Crystal	Case	Method	Remark	Result
nitrogen substituting for oxygen together with added hydrogen near the amorphous HfO2/amorphous InGaZn4O7 interface	within non-crystalline InGaZn4O7, 2.7 Å from interface no. 1	HSE06	one site in one model; a metastable level; the glass itself may hold the carrier; the passivant doesn't stay bonded at the defect; includes a wider rearrangement of the stack; an unsure charge correction; its depth differs with its charge; this method missed its lab check	E(+5/+4) − EV, with EV of amorphous InGaZn4O7 2.18 eV
interstitial O near the interface of amorphous Al2O3 on amorphous InGaZn4O7	0.7 Å into the amorphous Al2O3 from interface 1, bonded to 1 Al + 3 Zn at charge +1, bonded to 1 Al + 1 Ga + 1 Zn at charge -2	HISS	one site in one model; a metastable level in HSE06; the defect moves or rebonds away from this site; not converged with the cell's size; the same calculation in HSE06 missed its lab check	E(0/-1) − EV, with EV of amorphous InGaZn4O7 2.13 eV